Simulation summary

- Ba2Ni2Ga3 (C2/m): r²SCAN plasma frequency 3.24 eV, v_F,rms 3.86 ×10⁵ m/s, electrical resistivity times electron MFP 20.0 ×10⁻¹⁶ Ω m², minimum plasma energy ħω_p 2.72 eV, max. plasma freq. 3.97 eV, figure of merit ρλ along the optimal transport axis 14.9 ×10⁻¹⁶ Ω m²